Formula	Symmetry	Method	Result
ordered ScSe0.5S0.5	P6_3/mmc, hexagonal	PBEsol	density of states within about 0.2 eV of the Fermi level 0.353 states/eV per atom; shear modulus (Hill average) 59.29 GPa; Young's modulus (Hill average) 149.0 GPa; elastic constant C11 155.7 GPa; elastic constant C12 68.46 GPa; elastic constant C13 73.25 GPa
Cr3Si-type PtNb3	-	PBEsol	density of states within about 0.2 eV of the Fermi level 1.269 states/eV per atom
TaZr2B6	P6/mmm, hexagonal	PBEsol	density of states within about 0.2 eV of the Fermi level 0.194 states/eV per atom; shear modulus (Hill average) 229.9 GPa; Young's modulus (Hill average) 538.2 GPa; elastic constant C11 592.8 GPa; elastic constant C12 83.01 GPa; elastic constant C13 165.7 GPa
PdCo2Ni	P4mm, tetragonal	AM05	density of states within about 0.2 eV of the Fermi level 1.052 states/eV per atom; mean Fermi velocity 3.252 10⁵ m/s; spin polarisation near the Fermi level -66.03 %; largest spin moment on one atom 1.736 μB